Calculated properties

| Formula | Space group | Functional | Remark | Result |
|---|---|---|---|---|
| VFe4AlSi2 | R3m | v2-sregTM | - | density of states within about 0.4 eV of the Fermi level 0.410 states/eV per atom |
| RbHg₂ScTe₄ | I222 | HLE16 | - | hole mass (harmonic mean over directions) 2.567 m_e |
| TiMnGaC | P-6m2 | r²SCAN | doubtful: it includes the strain energy of another functional's geometry | formation energy -0.47 eV/atom |
| Sc₂MnAuC | P4/mmm | r²SCAN | not the ground state; doubtful | volume 16.2 Å³/atom |